DFT results

| Formula | Case | Functional | Remark | Binding energy (positive if bound) relative to interstitial F 7.3 Å into the InAs, Fermi level at the CBM of InAs [eV] |
|---|---|---|---|---|
| near-interface V_As plus F for Al2O3 on In-terminated InAs(001) | 2.0 Å from interface 1 into the InAs, whose upper (001) face is cation-terminated and abuts Al2O3 | HSE06 | one site in one model; a nearby site is lower; a lower state of another sort isn't counted; includes a wider rearrangement of the stack; the defect moves or rebonds away from this site; its depth differs with its charge; not checked against measurements | 1.16 |